DFT results

Crystal  Symmetry  System  Method  E_vac − E_VBM [eV]
CdZnO2  Pna2_1  (100) surface, slab thickness = 14.7 Å  HSE06 hybrid DFT  6.27
ZrTiTe3  P2_1/m  (010) surface, slab thickness = 7.6 Å  r2SCAN+D3(BJ)-ATM  4.70
Ag2TeO3  P21/c  (001) surface, 3.6 Å film  MS1  4.52
NaLiTe  Pnma  (100) surface, slab thickness = 11.4 Å  DFT-LDA  5.56
SnGeSi  Imma  (010) surface, 8.4 Å film, hydrogen-capped  DFT-LDA  4.04
ZrMo2SiC4  P3m1  (11-20) surface, 6.8 Å film  HISS+SOC  4.22
NaLaSe2  R-3m  (10-10) surface, 12.5 Å film  HSE06 hybrid DFT  5.20
MgCdSSe  Pmn2_1  (100) surface, slab thickness = 4.2 Å  BLYP  5.98